With r2SCAN + T-matrix and Boltzmann transport, we obtain for an O interstitial in In1 N1 (q = +1, 1 unpaired spin, defect density 1e20 cm⁻³, without phonon-carrier scattering) (remark: this method missed its lab check on dopants that give free carriers; the defect's scattering is probably a little low; leaves out scattering by the defect's spin or reorientation; rough, as an atom is too loosely held to be harmonic) a mean phonon-defect scattering rate (0.5 THz) of 0.019 ns⁻¹, a mean phonon-defect scattering rate (1 THz) of 0.49 ns⁻¹, a mean phonon-defect scattering rate (1.5 THz) of 5.9 ns⁻¹, a mean phonon-defect scattering rate (2 THz) of 64 ns⁻¹, a mean phonon-defect scattering rate (3 THz) of 57 ns⁻¹ and a mean phonon-defect scattering rate (4 THz) of 38 ns⁻¹.

With RPBE on rescaled r2SCAN geometries, we obtain for P trapped at a vacancy of Ti in Ti2AlC [P63/mmc] (P next to 5 Ti and 7 Al, one Al atom moved from its own site to a site of Ti, including the vacancy's formation, P taken from P2 gas, removed Ti referred to the pure element) (remark: not checked against measurements) a solution energy (without zero-point energy) of 0.61 eV and a solution energy (with zero-point energy from r2SCAN) of 0.61 eV.

With LAK on r2SCAN geometries, we obtain for an O atom (neighbours In at 2.13 Å (which has 4 O), In at 2.16 Å (6 O), In at 2.19 Å (5 O); 2.75 Å from the defect) at interstitial H (charge -1; as H on metal; nearest metals In at 1.8 Å, In at 2.0 Å, In at 3.1 Å, In at 3.2 Å and In at 3.2 Å) in a-In2O3 (remark: such values missed their lab check; a learned potential made the glass; usually not the lowest form at this charge) a quadrupole coupling C_Q of ¹⁷O of 3.93 MHz and a field-gradient asymmetry η of 0.54.

Calculations on polar orthorhombic (Pca21) ZrO2 with N on 3.12% of the anion sites and Cl on 3.12% of the anion sites (0 GPa, relaxed Zr32O60N2Cl2 supercell, single domain, 1-axis on the long axis, 3-axis on the polarization vector as defined from cubic fluorite) with r2SCAN (remark: not checked against measurements) yield an elastic constant C44 of 80 GPa, an elastic constant C55 of 77 GPa and an elastic constant C66 of 112 GPa.